First-principles data

zinc-blende gallium antimonide by PBEsol+D3 → empirically estimated Vickers hardness 4.632 GPa, longitudinal sound velocity vl (polycrystalline) 4.072 km/s, polycrystalline shear wave velocity 2.348 km/s, Debye temperature (elastic) 253.9 K [lab value: Knoop hardness = 4.48 GPa (sphalerite, varies by 0.27 GPa with indenter orientation), longitudinal speed of sound = 4.26 km/s (298 K), transverse speed of sound = 2.52 km/s, Debye temperature = 266 K (zincblende, 300 K)]
sodium bismuth titanate (space group R3) by HSE → calculated min. direct gap 4.157 eV [lab value: Na0.5Bi0.5TiO3 (alloy, R3c): optical gap = 3.03 eV (ceramic, direct-gap Tauc extrapolation, UV-visible Tauc plot)]
WHfK2F12 (space group Cmmm) by PET-MAD-S 1.6 (machine-learned potential) (remark: without LO-TO splitting) → ω_max(Γ) 775 cm⁻¹
Pb2Pd (space group I4/mcm), ε_biax = -0.5% in the (001) plane by r²SCAN → ε⊥ (normal to the (001) plane) 0.538 %
InGaO3 (space group Pnma) by GGA-PBE → formation energy from the elements -1.6 eV atom⁻¹
Mg3CdS3Se (space group P3m1) by PET-MAD-S 1.6+D3(BJ) (machine-learned potential) → second-order elastic constant C44 16.62 GPa, Hill-averaged Poisson ratio 0.354, longitudinal sound velocity vl (polycrystalline) 5.119 km/s, polycrystalline shear wave velocity 2.435 km/s, Debye temperature (elastic) 283.5 K
TiCa2SiO6 (space group P4/mmm), P4/mmm ordering, 33% unlike pairs by GGA-PBE (remark: doubtful: it includes the strain energy of another functional's geometry) → energy per atom referenced to the Fm-3m atomic arrangement 58.81 meV/atom
Co4ZrSrGe4 (space group C2/m) by PBE+D2 (remark: doubtful: it includes the strain energy of another functional's geometry) → formation energy from the elements -0.5 eV atom⁻¹